Crystal	Space group	Case	Functional	Remark	Specific surface energy [J/m^2]
AgCuIn2Te4	#121	(100) surface plane, film 6.3 angstroms in thickness	DFT-HSE06	-	0.61
Ba3Ge4	#71	(010) surface plane, film 12.4 angstroms in thickness	r2SCAN+SOC	doubtful: it includes the strain energy of another functional's geometry	0.81
Be2Zn3SSe4	#119	(100) surface plane, film 7.6 angstroms in thickness	HISS	doubtful: it includes the strain energy of another functional's geometry	0.41
ZrPtGe	Pnma	(010) surface, 5.9 Å film	DFT-r2SCAN	-	2.12